TASK gives hydrogen interstitial near the interface between orthorhombic HfO₂(100) and amorphous SiO₂ (4.0 Å from interface 2 on the orthorhombic HfO₂ side, q = +1: bonded to 1 O, q = -1: bonded to 3 Hf) (remark: one site in one model; the same calculation in HSE06 missed its lab check) a transition level above valence band of orthorhombic HfO2 (+1/-1) of 3.56 eV.